1. Si: silicon with 2 Pt and 2 H added, structure eb4012: r²SCAN energy change from the start -0.43 eV